DFT results

1. GaP (gallium(III) phosphide), germanium-for-gallium substitution: hybrid DFT (HSE06) (remark: a lower state may be missing; a charge may not be stable; this method missed its lab check) transition level above valence band (+1/0) 1.99 eV, transition level below conduction band (+1/0) 0.27 eV, transition level above valence band (0/-1) 2.22 eV, transition level below conduction band (0/-1) 0.04 eV; vs measured: GaP (F-43m): defect level below the conduction band 0.204 eV (for Ge, donor), defect level above the valence band 0.265 eV (for Ge, acceptor); GaP (zincblende, F-43m): defect level below the conduction band 0.204 eV (for Ge, donor, Ga site)
2. Pd-for-Pt substitution in a freestanding 1T-phase PtS2 monolayer: dielectric-dependent range-separated hybrid r2SCAN (remark: such values missed their lab check) transition level above valence band (0/-1) 2.68 eV, transition level below conduction band (0/-1) 0.48 eV, transition level relative to the vacuum level (0/-1) -4.59 eV
3. wurtzite beryllia (P6_3mc, #186), interstitial molybdenum atom: DD-RSH-CAM (remark: a lower state may be missing; less sure for a partly filled d or f shell; an unsure finite-size correction; the carriers may be the host's own; a charge may not be stable; the host's gap may be too wide; the guest may have taken a host atom's site; this method missed its lab check) transition level above valence band (+6/+5) 0.40 eV, transition level below conduction band (+6/+5) 11.27 eV
4. 2H-tungsten disulphide (P6_3/mmc, #194), tin-for-tungsten substitution: hybrid DFT (HSE06) (remark: a lower state may be missing) transition level above valence band (0/-1) 0.37 eV, transition level below conduction band (0/-1) 1.22 eV
5. Si (silicon), substitutional palladium, spin-polarized, total moment 1 μB at charge state +1 and 0 μB at charge state 0: DFT (r2SCAN) (remark: the spin is unsure; this method missed its lab check) transition level above valence band (+1/0) 0.20 eV, transition level below conduction band (+1/0) 0.58 eV; vs measured: Si (Fd-3m): defect level above the valence band 0.33 eV (for Pd, donor, substitutional), defect level above the valence band 0.32 eV (single crystal, for Pd, donor)
6. cubic yttria (Ia-3, #206), calcium-for-yttrium substitution, Wyckoff 8a site, 6-fold coordinated by O, mean neighbour distance 2.28 Å: hybrid DFT (HSE06) (remark: a lower state may be missing; a charge may not be stable; the carriers may be the host's own; the host's gap may be too narrow; not checked against measurements) transition level above valence band (+1/0) 0.53 eV, transition level below conduction band (+1/0) 5.12 eV
7. Hf_Se in free-standing monolayer 2H-WSe2: hybrid DFT (HSE06) (remark: such values missed their lab check) transition level above valence band (+1/0) 0.16 eV, transition level below conduction band (+1/0) 1.92 eV, transition level relative to the vacuum level (+1/0) -5.32 eV
8. rhombohedral YOF (R-3m), P on F's site: hybrid DFT (HSE06) (remark: an unsure finite-size correction; the host's gap may be too narrow) transition level above valence band (+6/+4) 2.40 eV, transition level below conduction band (+6/+4) 4.23 eV
9. InGaZnO4 (IGZO) (P2/m, #10), zinc vacancy, ordered cation arrangement, net magnetization 1 μB (q = -1), 0 μB (q = -2): HISS (remark: one charge is never the lowest (negative U); this method missed its lab check) transition level above valence band (-1/-2) 1.67 eV, transition level below conduction band (-1/-2) 2.38 eV
10. an extra Ge atom in organosilicate glass (SiCOH) with two methyl groups to three Si, mean over cells' lowest sites: PBEsol on r2SCAN geometries (remark: not checked against measurements; the glass is a bond-switching model) transition level above valence band (+2/0) 1.65 eV
11. Zn_Ge point defect in unsupported puckered 2D GeS: dielectric-dependent range-separated hybrid r2SCAN (remark: the defect holds the carrier little better than the perfect sheet does; an unsure charge correction; a charge is only barely stable; such values missed their lab check) transition level above valence band (-1/-2) 3.23 eV, transition level below conduction band (-1/-2) 0.23 eV, transition level relative to the vacuum level (-1/-2) -2.91 eV
12. low quartz (silicon dioxide), interstitial hydrogen atom neighboring a fluorine-for-oxygen substitution, minimum-energy configuration at every charge state: hybrid DFT (HSE06) (remark: the pair may not be bound; not checked against measurements) transition level above valence band (0/-2) 7.30 eV
13. orthorhombic germanium monoselenide, indium-for-germanium substitution: DD-RSH-CAM (remark: may be too deep; a charge may not be stable; this method missed its lab check) transition level above valence band (0/-1) 0.47 eV, transition level below conduction band (0/-1) 0.82 eV
14. CH3 substituting for N in freestanding monolayer h-BN: dielectric-dependent range-separated hybrid r2SCAN (remark: one charge is never the lowest in HSE06 (negative U); such values missed their lab check) transition level above valence band (+2/+1) 0.55 eV, transition level relative to the vacuum level (+2/+1) -7.29 eV, transition level above valence band (-1/-2) 6.56 eV, transition level relative to the vacuum level (-1/-2) -1.29 eV
15. monoclinic zirconium dioxide (P2_1/c, #14), platinum-for-zirconium substitution: r2SCAN with HSE06 band edges (remark: spin-orbit coupling matters here, and is left out; less sure for a partly filled d or f shell; the host's gap may be too narrow) transition level above valence band (+1/0) 1.04 eV, transition level below conduction band (+1/0) 4.17 eV, transition level above valence band (0/-2) 2.94 eV, transition level below conduction band (0/-2) 2.27 eV
16. 3C-silicon carbide, potassium-for-silicon substitution: hybrid DFT (HSE06) transition level above valence band (+1/0) 1.38 eV, transition level below conduction band (+1/0) 0.85 eV, transition level above valence band (0/-1) 1.83 eV, transition level below conduction band (0/-1) 0.40 eV